Formula, Space group, Theory, Width of the Fermi-level window between the doping limits [eV]
monoclinic AgZn₆AlTe₂S₆, Cm, "derived from HSE06, and from the study of doping limits (r2SCAN, against HSE06's band edges)", 0.43